Calculated properties

AsNbSe₂Te₂ in #187 by PW91 => near-Fermi-level density of states (DOS, window half-width ≈ 0.2 eV) 0.716 states/eV per atom
AlZrCN in #123, -0.75% equibiaxial strain in (001) by PBE => near-Fermi-level density of states (DOS, window half-width ≈ 0.2 eV) 0.246 states/eV per atom, strain energy per atom 2.017 meV per atom, average in-plane normal stress (+ tensile, − compressive) -3.809 GPa
MoWCO in #156 by PBE => near-Fermi-level density of states (DOS, window half-width ≈ 0.2 eV) 0.392 states/eV per atom, Fermi velocity averaged over the Fermi surface 2.924 10⁵ m/s, G_Hill 75.79 GPa, E_Hill 206.1 GPa, single-crystal elastic constant C11 353.4 GPa, single-crystal elastic constant C12 150.3 GPa
Ba₂TiRuO₆ in #123, -1.5% (001) biaxial strain, out-of-plane dimension fixed by TPSS => near-Fermi-level density of states (DOS, window half-width ≈ 0.2 eV) 0.311 states/eV per atom, degree of spin polarisation around E_F 23.11 %